Computed values

Ru (10-13) GB with S at both interstitial site 1 and the large-volume substitutional site; PET-MAD (a learned potential); segregation energy per defect -0.75 eV; excess volume 1.25 Å
Cu Σ5(310) GB with interstitial C (site 2) plus C and S substituting for Cu at the loose and tight sites, respectively; LDA (VASP, on a learned potential's structure, mesh ang: 32); segregation energy per defect -1.05 eV; boundary energy -1.51 J/m²
B-doped a-Ti0.50Si0.50/Si contact (wide-cell sample 1, dopant on Si site 1 in plane 3, with 4 Si neighbors); a tunnelling model on r2SCAN (our DFT code, unrelaxed); log10 of the contact resistivity in Ω cm² -8.82
a Σ11(113) grain boundary in Ir with N in hole 1, in a 2-fold cell; PET-MAD (a learned potential); segregation energy per defect 0.44 eV; boundary energy 0.73 J/m²; excess volume 0.324 Å
Sb for Ge in plane 3 (site 4, with 1 Ti, 1 Ge and 3 Si as neighbours) at a contact of amorphous Ti0.33(Si,Ge)0.67 on Si0.5Ge0.5, sample 4; r2SCAN; volume added by the dopant 4.55 Å³; energy left once the dopant is taken out 0.0016 eV; volume change left once the dopant is taken out, in size 0.17 Å³
oxygen on Sc(0001) at +0.7% strain; r2SCAN (VASP, four layers); O adsorption energy at 1/4 ML -6.80 eV
oxygen on a monolayer of Rh on Ru(0001), after 10 L of O2 at 500 K; BEEF-vdW (VASP, hop ceiling: 0.3); adsorption energy of the last O atoms -1.59 eV; mean O adsorption energy -1.65 eV
adsorbed oxygen on a single-layer Cu skin on Ru(0001) (slab strained by +3%); RPA (GPAW); O adsorption energy from 1/2 to 1 ML 0.38 eV
O/Fe(110) at +8% strain; BEEF-vdW (Quantum ESPRESSO, free layers: 2, k points: 12, layers: 4); O adsorption energy at 1/4 ML -3.38 eV
Ru (10-15) grain boundary with interstitial C at sites 1 and 3 and substitutional O at the tight site; r2SCAN; segregation energy per defect -1.52 eV; boundary energy -0.28 J/m²; excess volume 0.723 Å
oxygen diffusion via O–Si⁴⁺–O around site 80 of amorphous SiO2 model A (Si–O–Si bond angles of 138° and 171°); r2SCAN (CP2K, relaxed); formation energy relative to the atom in crystalline Si 4.49 eV
Σ3(111) Ir bicrystal with C inserted at grain-boundary interstitial site 1 (2× supercell); r2SCAN (our DFT code, on a learned potential's structure, cutoff ev: 600, lead ang: 28, mesh ang: 48, transmission mesh ang: 180); specific resistance 0.522 fΩ m²
oxygen on Ti(0001) at -3% strain; r2SCAN (our DFT code, free layers: 2, k points: 12, layers: 4); O adsorption energy at 1/4 ML -6.34 eV; change in work function at 1/4 ML -0.28 eV
P for Ge in plane 4 (site 3, with 1 Ge and 3 Si as neighbours) at a contact of amorphous Ti0.50(Si,Ge)0.50 on Si0.5Ge0.5, sample 2; HSE06 + SOC; segregation energy from the bulk -0.6 eV; shift of the electron barrier -0.485 eV
Σ3 twist (110) tungsten grain boundary with an impurity O atom occupying interstice 1; r2SCAN; segregation energy per defect -1.65 eV; excess volume 0.328 Å
a Σ13(320) grain boundary in Ir with S for its roomy atom; r2SCAN; segregation energy per defect -2.56 eV; excess volume 1.10 Å
Sn_Si in the film at the a-Ti0.50Si0.50/Si interface (sample 15, site 7, neighbors: 7 Ti, 1 Si); r2SCAN; volume added by the dopant 3.16 Å³; energy left once the dopant is taken out 0.0060 eV; volume change left once the dopant is taken out, in size 0.73 Å³
Ge hopping along Si⁴⁺-S(for O)-Si⁴⁺ in amorphous SiO2, model A (across 9: Si-O-Si 128°) at -3.9% strain with charge +1; HSE06 (VASP, on a learned potential's structure, spin orbit: False); energy change in the hop 0.390 eV
O/Co(0001) at -3% strain; the mean of r2SCAN and BEEF-vdW; O adsorption energy at 1/4 ML -2.43 eV; O adsorption energy from 1/4 to 1/2 ML -1.42 eV; O adsorption energy from 1/2 to 1 ML -0.44 eV; change in work function at 1/4 ML 0.83 eV; upright O vibration at 1/4 ML 523 cm⁻¹; energy of swapping the top two layers under oxygen 0.00 eV/atom
Σ3(111) grain boundary in W (structure 2) with a vacancy at the compressed site; HSE06 (our DFT code, on a learned potential's structure, coarse mesh); segregation energy per defect -4.81 eV
elementary Si diffusion step via B-Si(2+)-O in Si(110)/SiO2 interface structure D with substitutional B at the Si(0) position (entry 25, 2.35 Å Si-Si bond, 134° Si-O-Si angle); r2SCAN (VASP, on a learned potential's structure, mesh: 2); energy change in the hop 1.46 eV
Σ27(552) boundary of Mo co-doped with C (interstitial site 2) and S (small-volume substitutional site); r2SCAN (VASP, on a learned potential's structure, coarse mesh); segregation energy per defect -2.41 eV
a Σ5(210) grain boundary in Cu with O for its roomy atom and its tight atom taken out; r2SCAN (CP2K, on a learned potential's structure, mesh ang: 28, transmission mesh ang: 130); specific resistance 1.248 fΩ m²
Σ9(221) copper grain boundary with carbon in interstices 1 and 3, oxygen substituted at the spacious site and sulfur substituted at the tight site; r2SCAN (our DFT code, on a learned potential's structure, cutoff ev: 700, mesh ang: 32); segregation energy per defect -0.67 eV; boundary energy -1.37 J/m²